crystal; symmetry; method; remark; formation energy [eV per atom]
In₅GaAs₄Sb₂; P3m1; r²SCAN+SOC; -; -0.3
DyAgCu3Au; R3m; MACE-MPA-0 (machine-learned potential); -; -0.3
RhAs; P63/mmc; LDA; -; -0.4
TaCoIrAl5; Pmm2; r2SCAN; -; -0.4
SmAsO₄; I4₁/a; PBEsol; -; -2.2
TiFeNiGa; F-43m; RPA@PBEsol; "not the ground state; doubtful: it includes the strain energy of another functional's geometry"; -0.4
V₅RuGe₂; P-4m2; MACE-MPA-0 (machine-learned potential); -; -0.4
ZnHgSSe; P3m1; PET-OMat-S (machine-learned potential); -; -0.4
Ca₂LaPt₂PdSn₃; Amm2; LDA; doubtful: it includes the strain energy of another functional's geometry; -1.0
Ta₃Au₅; P4/mmm; WC; doubtful: it includes the strain energy of another functional's geometry; 0.0
Al₆BAs₇; R3m; PET-MAD-S 1.6 (machine-learned potential); -; -0.4
CsInZnF₆; P312; r2SCAN; -; -2.8